Simulation summary

[transition-state theory on ωB97M-V//r2SCAN+rVV10 with a CCSD(T) cluster correction] amorphous SiO2 with 4.1 F/nm², ligand transfer F* + BCl3 → Cl* + BFCl2, which hands Cl to a top Si atom (originally bonded to 3 O and 1 F), 1.45 nm² supercell (remark: r2SCAN+rVV10 missed its lab check on barriers; one patch of a glass that a learned potential made): log10 of the reaction rate per free site (s⁻¹) from the gas at 1 Torr and 150 °C = -15.3, log10 of the reaction rate per free site (s⁻¹) from the gas at 1 Torr and 250 °C = -12.2, log10 of the reaction rate per free site (s⁻¹) from the gas at 1 Torr and 350 °C = -10.1, log10 of the rate coefficient in s⁻¹ for crossing the activation barrier from the adsorbed state, 150 °C = -9.5, log10 of the rate coefficient in s⁻¹ for crossing the activation barrier from the adsorbed state, 250 °C = -5.5, log10 of the rate coefficient in s⁻¹ for crossing the activation barrier from the adsorbed state, 350 °C = -2.8